Calculated properties

GGA-PBEsol gives Fe5Pt2 [No. 12] a Pt-site bond length averaged over the 12 nearest neighbours of 2.644 Å.

GGA-PBE gives PtCo [C2/m] a Pt-site bond length averaged over the 12 nearest neighbours of 2.687 Å.

GGA-PBE predicts that MnFePt [Cm] has a Pt-site bond length averaged over the 12 nearest neighbours of 2.699 Å.

GGA-PBEsol predicts that Fe2PtNi [No. 10] has a Pt-site bond length averaged over the 12 nearest neighbours of 2.585 Å.

GGA-PBEsol predicts that FePt2Ni [No. 10] has a Pt-site bond length averaged over the 12 nearest neighbours of 2.659 Å.

GGA-PBE gives Fe2CoPt [No. 10] a Pt-site bond length averaged over the 12 nearest neighbours of 2.627 Å.

GGA-PBEsol predicts that Co10Pt5Ni [Pm] has a Pt-site bond length averaged over the 12 nearest neighbours of 2.606 Å.